Simulation summary

YHf₅In₈ (space group Cm), middle pair by r2SCAN+SOC (remark: doubtful: it includes the strain energy of another functional's geometry) -> interaction energy of the pair (negative for attraction) -0.173 eV